Simulation summary

At the DFT (r2SCAN) level, CrP4 (chromium tetraphosphide) (C2/m) shows an average QTAIM charge of Cr of 1.03 e and an average QTAIM charge of P of -0.26 e.

According to DFT (r2SCAN), NiAu2Zn (P4/mmm) has a shear modulus μ of 46.8 GPa, a Young's modulus of elasticity of 128 GPa, a Poisson ratio (ν) of 0.37, a volumetric mass density of 14.7 g/cc, a bulk modulus of elasticity of 162 GPa and a universal anisotropic index of 1.1.

At the DFT (r2SCAN) level, Na2MgGeSe4 (I-42m) shows a formation energy per atom of -1.03 eV/atom.

According to DFT (r2SCAN), Sr2Pd6Si (R-3m) has a bulk modulus K of 107 GPa.